Simulation summary

## Zn4Pt5Co (P4/mmm, #123), (001)-plane biaxial strain: +0.5%
DFT (r2SCAN) results
a-axis length: 2.833 Å
lattice parameter c: 17.51 Å
crystallographic density Dx: 15.31 g/cm³
average nearest-neighbor distance ⟨dNN⟩: 2.657 Å
shortest Pt–neighbor distance in the first coordination shell: 2.641 Å
distance from Pt to its farthest first-shell neighbor: 2.833 Å

## PbAgLu (P63mc, #186)
DFT (LDA) results
remark: doubtful: it includes the strain energy of another functional's geometry
enthalpy of formation: -0.36 eV/atom

## MnBa2TeO6 (I4/mmm, #139)
HISS results
remark: not the ground state
net spin moment: 0.50 Bohr magnetons per atom

## W4V9 (R-3m, #166)
DFT-PBEsol results
remark: without LO-TO splitting
ω_max(Γ): 411 cm-1

## Mo3W4Nb2 (P-3m1, #164)
RPA@r2SCAN results
enthalpy of formation: -0.04 eV/atom

## HfSe2 (Pnma, #62)
r2SCAN+D3(BJ) results
enthalpy of formation: -1.30 eV/atom

## Cd2Al2Se3Te2 (P-3m1)
PET-OMAD-S+D3(BJ) (machine-learned potential) results
volume: 25.5 Å3/atom

## LaCuGa3 (I4mm), +2% uniaxial strain along [110]
MACE-MPA-0 (machine-learned potential) results
elastic strain energy: 1.979 meV/atom
uniaxial stress (tension positive): 1.592 GPa